First-principles data

crystal	space group	experimental value	theory	remark	ρ [g/cm^3]
C6H10Cl2Cu2N2O2	C2/c	-	r2SCAN+rVV10	elastically unstable	2.09
La8RuIr5	I-4, No. 82	-	r2SCAN meta-GGA	-	9.99
VSe2	R-3m, No. 166	-	r2SCAN+rVV10	-	5.51
Te2Se	P-3m1	-	r2SCAN+rVV10	-	6.53
Zn2InO2(PO4)	C2/c, No. 15	-	r2SCAN meta-GGA	-	5.32
YWGe3	P6_3/mmc, No. 194	-	r2SCAN meta-GGA	-	8.62
Ti4AgGaC2	P6_3/mmc, No. 194	-	r2SCAN meta-GGA	-	5.88
Li3Ta12O31	Pm, No. 6	-	r2SCAN meta-GGA	-	7.58
HgSe	Pm-3n, No. 223	HgSe (F-43m): density 8.245 g/cm³ (298 K)	r2SCAN+rVV10	elastically unstable	6.41
Zr4NiAg	P4/mcc, No. 124	-	r2SCAN meta-GGA	elastically unstable	7.41
K2NpF6	Immm	-	r2SCAN meta-GGA	-	4.68
AgSbSO2F6	P21/c	-	r2SCAN meta-GGA	-	4.03
CaBiF5	P2_1/c, No. 14	-	r2SCAN meta-GGA	-	5.69
Er2Co12P7	P-6, No. 174	-	r2SCAN meta-GGA	-	8.52
CsAuSe	Cmcm, No. 63	-	r2SCAN+rVV10	-	6.49
InNb2F11	Ibam	-	r2SCAN meta-GGA	-	3.34
SrBi2O4	R-3m, No. 166	SrBi2O4 (C2/m): density 7.392 g/cm³ (from XRD lattice parameters)	r2SCAN+rVV10	elastically unstable	7.08
rhombohedral LaFeO3	R-3c	LaFeO3 (orthorhombic perovskite, Pbnm setting, Pnma): density 6.656 g/cm³ (X-ray density)	r2SCAN+U	-	6.63
Cu9O2(SeO3)4Cl6	C2/m, No. 12	-	r2SCAN meta-GGA	-	4.16
In2VO5	Cmcm, No. 63	In2VO5 (Pnma): density 6.52 g/cm³ (single crystal, measured density)	r2SCAN+U	-	5.69
AuIn5Se8	P-42m, No. 111	-	r2SCAN+rVV10	-	5.95
UCo4B4	P4_2/nmc, No. 137	density 9.39 g/cm³ (CeCo4B4 type, X-ray diffraction)	r2SCAN meta-GGA	-	9.78
La2Co7	R-3m	-	r2SCAN meta-GGA	-	8.25
BaCuF6	R-3m, No. 166	-	r2SCAN meta-GGA	-	4.78
monazite-type CePO4	-	density 5.22 g/cm³ (monazite)	r2SCAN+U	-	5.16
CaLa4Ru	P2_1/m, No. 11	-	r2SCAN meta-GGA	-	5.40
KTl2AlF6	Fm-3m	-	r2SCAN meta-GGA	elastically unstable	6.03
TlAg2RuBr8	P2/m	-	r2SCAN+rVV10	-	5.83
ZnMnF5	C2/c, No. 15	-	r2SCAN+U	elastically unstable	4.04
Mg4IrPt3	P4/mmm, No. 123	-	r2SCAN meta-GGA	elastically unstable	11.9
Cs3Y2I9	P6_3/mmc, No. 194	-	r2SCAN+rVV10	elastically unstable	4.48
Y6AsO12	R-3, No. 148	-	r2SCAN meta-GGA	-	5.34